Computed values

La<sub>2</sub>Pd<sub>6</sub>As (lanthanum palladium arsenide) (space group Fm-3m, No. 225) by r2SCAN meta-GGA -> average volume per atom 19 Å³ per atom
Ag<sub>8</sub>PdGa<sub>7</sub>O<sub>16</sub> (silver palladium gallium oxide) (space group C2/m, No. 12) by HSE06 hybrid DFT -> maximum magnetic moment on an individual atom 0.55 μ_B, magnetisation μ<sub>0M</sub> 0.00 T, energy change from FM to the most stable non-FM ordering -12 meV per magnetic atom
BaFeIrAs<sub>2</sub> (barium iron iridium arsenide) (space group I-4m2, No. 119) by r2SCAN meta-GGA -> incompressibility 77 GPa
BaSb<sub>2</sub>O<sub>6</sub> (space group P-31m, No. 162) by r2SCAN meta-GGA -> incompressibility 96 GPa
MoGe2 (space group Pnma), dilute As solute by r2SCAN meta-GGA -> ΔH<sub>sol</sub>(As) -0.20 eV, heat of solution of arsenic at its solubility limit 0.14 eV, change in crystal volume on incorporating a single arsenic impurity 0.4 Å³
Li<sub>2</sub>NbO<sub>3</sub> (lithium niobium oxide) (space group Immm, No. 71) by r2SCAN meta-GGA -> crystal density 4.69 g/cm³, ΔE vs. competing phases 82 meV/atom, atomisation energy per atom 5.56 eV per atom, density of states at the Fermi energy 0.22 per eV per atom
LuNiRu (space group Imma), (011) surface by r2SCAN meta-GGA (remark: on (011), S next to Lu and Ni, H to Lu and Ru) -> final-state energy for H<sub>2</sub>S dissociation onto adjacent sites (r2SCAN) -3.23 eV
Ba<sub>7</sub>AlTa<sub>16</sub>O<sub>48</sub> (barium aluminum tantalum oxide) (space group P1, No. 1) by GGA-PBEsol -> crystal density 7.09 g/cm³, ΔE vs. competing phases 55 meV/atom
PrMoO<sub>4</sub> (praseodymium molybdenum oxide) (space group C2/c, No. 15) by r2SCAN meta-GGA -> rigidity modulus 58 GPa, E 153 GPa
LaCo<sub>8</sub>Si<sub>5</sub> (lanthanum cobalt silicide) (space group I4/mcm, No. 140) by r2SCAN meta-GGA -> rigidity modulus 79 GPa, E 209 GPa
zinc-blende GeC by r2SCAN meta-GGA -> formation energy per atom 0.4 eV per atom
La3RuTl (space group P63/m) by r2SCAN meta-GGA -> crystal density 7.90 g/cm³, ΔE vs. competing phases -46 meV/atom, atomisation energy per atom 4.50 eV per atom, density of states at the Fermi energy 0.37 per eV per atom